Simulation summary

Formula, Symmetry, Case, Functional, Remark, Result, lab value
trigonal NbSSe, P-3m1, "nanosheet, 1 layer thick", optB88-vdW, doubtful, E_vac − EF 6.06 eV, -
HfCoNiSi2, I-4m2, "(100) surface, 7.5 Å film", RPBE, doubtful: it includes the strain energy of another functional's geometry, specific surface energy 2.31 J m⁻², -
TiNiSi2, Pmn21, "(100) surface, 9.5 Å film", GGA-PBEsol, doubtful: it includes the strain energy of another functional's geometry, specific surface energy 1.63 J m⁻², -
rhombohedral Zr3C2(0001), R-3c, 5.4 Å slab, GGA-PBEsol, -, D(E) averaged from about 0.4 eV below to about 0.4 eV above EF 0.975 states/eV per atom, -
chalcopyrite CuGaSe2, I-42d, "(110) surface, 8.0 Å film", GGA-PBE, -, calculated band gap Eg 0.99 eV, "bulk CuGaSe2 (chalcopyrite, I-42d): band gap 1.63 eV (298 K, one of two listed values)"
rhombohedral Zr3TaC4, R-3m, "neutral zirconium monovacancy (site 2 of 2), 32-atom simulation cell", SCAN, -, D(E) averaged from about 0.4 eV below to about 0.4 eV above EF 0.269 states/eV per atom, -
orthorhombic ordered Sn0.5Ge0.5O2(010), Cmmm, 13.1 Å slab, r²SCAN, -, conduction band minimum below the vacuum level 6.36 eV, -
monoclinic TiNbCN(010), C2/m, 4.6 Å slab, r²SCAN, -, E_vac − EF 3.74 eV, -
rocksalt LaSe(110), Fm-3m, 17.0 Å slab, GGA-PBE, -, D(E) averaged from about 0.2 eV below to about 0.2 eV above EF 0.651 states/eV per atom, -
orthorhombic TiO2(010), Pnma, 7.5 Å slab, HSE, -, calculated lowest direct bandgap 4.930 eV, "bulk TiO2 (anatase, I41/amd): smallest direct gap 3.5 eV"
orthorhombic TiSiO4(010), Pmc2_1, 15.3 Å slab, HSE, -, ionization potential (IP) 7.58 eV, -
orthorhombic MgAlInS4, Imma, -, GGA-PBE, -, electron effective mass 0.37 m0, -
trigonal ordered In0.5Al0.5N, P3m1, "gallium-for-indium substitution (site 3 of 3), 1-in-9 replacement", HSE06@PBE, -, calculated largest Eg near the Fermi energy 1.676 eV; calculated HOMO-LUMO gap 1.676 eV, "In0.5Al0.5N (alloy, wurtzite, P63mc): optical gap 2.56 eV (film, sputtered on sapphire, degenerate n-type 10^20-10^21 cm-3, Burstein-Moss shifted)"
monoclinic Ga2ScN3, Cm, -, r²SCAN+D3(BJ), -, bulk elastic modulus 176 GPa, -
orthorhombic MgAl2(100), Cmcm, 8.3 Å slab, LDA, -, E_vac − EF 3.85 eV, -
cubic Y3Au3Sb4, I-43d, "neutral antimony monovacancy, 40-atom simulation cell", r²SCAN, -, net μ_spin per cell 0.993 Bohr magnetons; maximum atom-resolved spin moment 0.050 Bohr magnetons, -